Calculated properties

monoclinic CaK$_{2}$Br$_{4}$ [C2/m] by DFT (PBEsol) → bulk elastic modulus 14 GPa
CaTaNO2 [#99] by SevenNet-0+D3(BJ) (machine-learned potential) (remark: doubtful: it relaxed to a cell whose proportions differ from the given one's by over 8%) → bulk elastic modulus 150 GPa
tetragonal InGa$_{2}$AsBi$_{2}$ [I-4m2] by DFT (PBEsol) → bulk elastic modulus 45 GPa
hexagonal AlPdTi [P6$_{3}$/mmc] by MACE-MPA-0 (machine-learned potential) → bulk elastic modulus 129 GPa
ScRu2GeP [I4mm] by DFT (PBEsol) → bulk elastic modulus 180 GPa
cubic ordered Sr$_{0.5}$Ca$_{0.5}$Cu [Fm-3m] by HSE06 hybrid DFT → bulk elastic modulus 29 GPa
tetragonal AlGa$_{6}$N$_{7}$ [I-4m2] by GFN1-xTB (tight binding) → bulk elastic modulus 98 GPa
Mg2Cu2SnSb [P-4m2] by DFT (PBEsol) → bulk elastic modulus 74 GPa